Computed values

TaHfSe4 (P-3m1), phosphorus-on-selenium substitution (next to 3 Hf), 1 of 16 replaced by rev-vdW-DF2 -> substitution energy 1.50 eV
zinc(II) sulfide (Cm), chlorine-on-sulfur substitution (site 4 of 5), 1 of 15 replaced by PET-OMat-S (machine-learned potential) -> substitution energy 0.66 eV
ordered W0.25Mo0.75S2 (P-6m2), antimony-on-tungsten substitution, 1 of 4 replaced by MACE-MPA-0+D3(BJ) (machine-learned potential) -> substitution energy 4.89 eV
ordered Zr0.5Ti0.5H2 (C2/m), hafnium-on-zirconium substitution, 1 of 4 replaced by vdW-DF-C09 (remark: doubtful: it includes the strain energy of another functional's geometry) -> substitution energy 0.20 eV
PbAs2O6 (P-31m), tin-on-arsenic substitution, 1 of 6 replaced by DFT (r2SCAN) (remark: doubtful) -> substitution energy 0.42 eV
ordered Ga0.75Al0.25As (Cm), cadmium-on-aluminum substitution (site 1 of 2), 1 of 4 replaced by DFT (PBE) (remark: doubtful: it includes the strain energy of another functional's geometry) -> substitution energy 1.35 eV
Mg4HfN4 (P-43m), C substituting for N, 1 in 16 by MACE-MPA-0 (machine-learned potential) -> substitution energy 3.16 eV
ordered Ba0.5Sr0.5TiO3 (Pm), phosphorus-on-oxygen substitution (site 4 of 4), 1 of 18 replaced by MACE-MPA-0 (machine-learned potential) -> substitution energy 7.25 eV
Cu3AsS4 (Pmn21), Si substituting for As, 1 in 4 by DFT (PBEsol) (remark: doubtful: it includes the strain energy of another functional's geometry) -> substitution energy -2.01 eV
Mo2Se3Te (P3m1), N substituting for Se (site 3 of 3), under -1.5% of biaxial strain in the (0001) plane, 1 in 12 by PBE+D3(BJ) -> substitution energy 1.23 eV
WC-type tungsten mononitride, carbon-on-nitrogen substitution, 1 of 18 replaced by DFT-LDA (remark: doubtful: it includes the strain energy of another functional's geometry) -> substitution energy 0.51 eV
hcp cobalt metal (P6_3/mmc), substitutional manganese impurity, 1 of 36 replaced by PET-OMat-S (machine-learned potential) -> substitution energy 0.29 eV
kesterite-type copper zinc tin sulphide, antimony-on-tin substitution, 1 of 4 replaced by SevenNet-0 (machine-learned potential) -> substitution energy 0.89 eV
WGeSi (Cm), arsenic-on-silicon substitution (next to 5 Ge and 5 W), 1 of 12 replaced by DFT (r2SCAN) -> substitution energy 1.05 eV
Zn2MgS3 (P3m1), arsenic-on-sulfur substitution (site 5 of 6), 1 of 24 replaced by MACE-MPA-0 (machine-learned potential) -> substitution energy 2.81 eV
rutile TiO2 (P42/mnm), N substituting for O, under -1.2% of biaxial strain in the (001) plane, 1 in 16 by DFT (r2SCAN) (remark: doubtful: it includes the strain energy of another functional's geometry) -> substitution energy 5.04 eV
MoTi4N5 (C2/m), carbon-on-nitrogen substitution (next to 2 Mo and 4 Ti), 1 of 15 replaced by PET-OMAD-S (machine-learned potential) -> substitution energy 1.05 eV
Sc2LuF9 (Cmmm), aluminum-on-scandium substitution, 1 of 4 replaced by DFT (PBE) -> substitution energy 2.24 eV
ordered Sn0.2Si0.8C (Cm), boron-on-carbon substitution (site 5 of 5), 1 of 15 replaced by DFT-LDA -> substitution energy 1.66 eV
Sn2GeSSe5, antimony-on-tin substitution (next to 2 S and 4 Se) in a sheet, 1 of 6 replaced by DFT (PBEsol) -> substitution energy 0.67 eV
ordered Ga0.5Al0.5As0.5Sb0.5 (Pmm2), zinc-on-gallium substitution, 1 of 8 replaced by PBE+D3 (remark: doubtful: it includes the strain energy of another functional's geometry) -> substitution energy 0.69 eV
SnF2 (P41212), Li substituting for Sn, 1 in 8 by PET-OMat-S (machine-learned potential) -> substitution energy -0.59 eV
In6P5Sb (Pm), Zn substituting for In (site 6 of 6), 1 in 12 by PBEsol+D3 (remark: doubtful: it includes the strain energy of another functional's geometry) -> substitution energy 0.24 eV
magnesium monoxide (Fm-3m), bismuth-on-magnesium substitution, 1 of 16 replaced by SevenNet-l3i5 (machine-learned potential) -> substitution energy 8.29 eV